| Compound | Symmetry | System | Functional | Remark | Result |
|---|---|---|---|---|---|
| Cs₄F₅Rb | No. 12 | - | PET-MAD-S 1.6 (machine-learned potential) | without LO-TO splitting | highest Γ-point phonon frequency 212 cm^-1 |
| wurtzite SiGe | P63mc | (10-10) surface, 6.8 Å film, hydrogen-capped | GGA-PBEsol | - | conduction band minimum below the vacuum level 3.56 eV |